DFT results

SnGeTeSe [Pm] | rev-vdW-DF2 | energy of mixing from SnGeSe2 and SnGeTe2 in the Pmn21 structure 14.87 meV/atom